Task: estimate the GGA-PBE result for a neutral Sb monovacancy (site 3 of 4) in InGa5As2Sb4 (P1) (24-atom host supercell).
Answer: average outward displacement of the defect's nearest neighbors -0.154 Å and maximum atomic displacement in the host lattice 0.863 Å

Task: estimate the r2SCAN+D3(BJ) result for a neutral Se monovacancy in HfSeTe (P3m1) (27-atom host supercell).
Answer: average outward displacement of the defect's nearest neighbors 0.359 Å and maximum atomic displacement in the host lattice 0.361 Å

Task: estimate the GGA-PBE result for a neutral Al antisite on the In site in In2GaAlO6 (P-6m2) (30-atom host supercell).
Answer: average outward displacement of the defect's nearest neighbors -0.194 Å and maximum atomic displacement in the host lattice 0.197 Å

Q: What does GGA-PBEsol give for a neutral P antisite on the In site (next to 1 As, 2 P and 1 Sb) in In4P2AsSb (Pmm2) (32-atom host supercell)?
A: The average outward displacement of the defect's nearest neighbors is -0.129 Å and the maximum atomic displacement in the host lattice is 0.209 Å.

Q: What does r²SCAN give for a neutral Na antisite on the Sb site in NaSb2 (Fd-3m) (48-atom host supercell) (remark: doubtful: the cell's symmetry or starting geometry may have kept it from a lower structure)?
A: The average outward displacement of the defect's nearest neighbors is -0.004 Å and the maximum atomic displacement in the host lattice is 0.135 Å.

Q: What does GGA-PBEsol give for a neutral Se vacancy in NiSe (R3m) (30-atom cell)?
A: The average outward displacement of the defect's nearest neighbors is 0.063 Å and the maximum atomic displacement in the host lattice is 0.128 Å.

Task: estimate the GGA-PBEsol result for a neutral Cd antisite on the Pt site in CdPtF6 (R-3) (32-atom host supercell).
Answer: average outward displacement of the defect's nearest neighbors 0.212 Å and maximum atomic displacement in the host lattice 0.217 Å

Q: What does PBE+D3(BJ) give for a neutral S monovacancy (site 2 of 4) in TaNbW2S8 (Imm2) (24-atom host supercell)?
A: The average outward displacement of the defect's nearest neighbors is 0.131 Å and the maximum atomic displacement in the host lattice is 0.289 Å.

Task: estimate the GGA-PBEsol result for a neutral In-on-Al antisite in InAlN2 (P3m1) (36-atom cell).
Answer: average outward displacement of the defect's nearest neighbors 0.204 Å and maximum atomic displacement in the host lattice 0.217 Å

Task: estimate the r²SCAN result for a neutral O vacancy in cubic La2O3 (Ia-3) (40-atom cell).
Answer: average outward displacement of the defect's nearest neighbors 0.110 Å and maximum atomic displacement in the host lattice 0.175 Å

Task: estimate the GGA-PBE result for a neutral O monovacancy in K2TaNbO6 (Fm-3m) (30-atom host supercell).
Answer: average outward displacement of the defect's nearest neighbors 0.096 Å and maximum atomic displacement in the host lattice 0.109 Å

Task: estimate the GGA-PBE result for a neutral Al monovacancy in CsCl-type FeAl (32-atom host supercell).
Answer: average outward displacement of the defect's nearest neighbors -0.212 Å and maximum atomic displacement in the host lattice 0.212 Å

Task: estimate the r²SCAN result for a neutral C monovacancy in Nb2CAs MAX phase (32-atom host supercell).
Answer: average outward displacement of the defect's nearest neighbors 0.021 Å and maximum atomic displacement in the host lattice 0.037 Å

Q: What does GGA-PBEsol give for a neutral Al monovacancy (site 1 of 3) in TiAl3O6 (R3) (40-atom host supercell)?
A: The average outward displacement of the defect's nearest neighbors is 0.168 Å and the maximum atomic displacement in the host lattice is 0.324 Å.

Q: What does GGA-PBEsol give for a neutral O monovacancy in alpha-quartz GeO2 (27-atom host supercell)?
A: The average outward displacement of the defect's nearest neighbors is -0.277 Å and the maximum atomic displacement in the host lattice is 0.362 Å.

Task: estimate the rev-vdW-DF2 result for a neutral Te vacancy in CrSeTe (P3m1) (27-atom cell).
Answer: average outward displacement of the defect's nearest neighbors 0.171 Å and maximum atomic displacement in the host lattice 0.178 Å